Simulation summary

HSE06 on r²SCAN+rVV10 geometries run on isolated slab with 8 metal-atom layers built from bulk ferroelectric Pca21 HfO2 in the (001) orientation, polar axis along c, 2 × (O → 2 F) per face per 26 Å² cell, face polarity as cut (remark: not checked against measurements; the film left that phase as it relaxed, and what it became depends on the search; the k-mesh can miss a band edge) finished: ionization energy I at the face with positive polarization charge = 8.55 eV, ionisation energy at the polarisation's negative face = 8.55 eV, χ (P⁺ surface) = 2.82 eV, electron affinity E_vac − EC on the side with negative bound polarization charge = 2.83 eV, calculated electronic band gap (counting any surface states) = 5.7 eV
one-shot HSE06 on r²SCAN+rVV10 orbitals and geometries run on isolated slab with 6 metal-atom layers built from bulk ferroelectric Pca21 Hf0.5Zr0.5O2 in the (010) orientation, polar axis along c, alternating Hf and Zr planes, clean surfaces (remark: this method missed its lab check; the k-mesh can miss a band edge) finished: E_vac − E_VBM(bulk) averaged over both surfaces = 8.48 eV
r²SCAN+rVV10 run on unsupported 2-cation-layer ZrO2 (001) slab cleaved from the tetragonal P42/nmc phase, orientation given for a 3.6 × 3.6 × 5.2 Å bulk cell, uncapped film at its equilibrium in-plane lattice constants, areas referred to the as-cut film (remark: not checked against measurements; the k-mesh can miss a band edge) finished: ionization energy averaged over both surfaces = 8.59 eV, mean electron affinity of the two faces = 3.51 eV, calculated electronic band gap (counting any surface states) = 5.1 eV
r²SCAN+rVV10 run on free-standing rutile (P42/mnm) TiO2(101) slab with 6 cation layers, 2×1 cell, with 1 × (O replaced by 2 F) on each face per 50 Å² cell (remark: not checked against measurements; the k-mesh can miss a band edge) finished: ionization energy averaged over both surfaces = 7.74 eV, mean electron affinity of the two faces = 5.33 eV, calculated electronic band gap (counting any surface states) = 2.4 eV